Calculated properties

When a B–N defect pair ($\mathrm{B_{Si}}$–$\mathrm{N_{O}}$) in HfSiO$_4$ in I4$_1$/amd, tetragonal (charge -1, spin 1/2, about Cs symmetry, nucleus: O with 1 Si at 1.62 Å and 2 Hf at 2.11 to 2.25 Å, 2.88 Å from the atom with the most spin, mean of 2 alike) is calculated with HSE06 (remark: the sign means little, as η is near 1), the ¹⁷O quadrupole coupling constant is 2.54 MHz and the η$_Q$ is 0.97.